| crystal | symmetry | method | p-type pinning level E_pin − E_VBM [eV] | n-type doping limit below the CBM [eV] |
|---|---|---|---|---|
| MgCd2Se2S | Cmc21 | the study of doping limits (r2SCAN, against HSE06's band edges) | -0.02 | -0.63 |
| ordered Mg0.75Zn0.25S | No. 215 | the study of doping limits (r2SCAN, against HSE06's band edges) | 0.40 | 0.00 |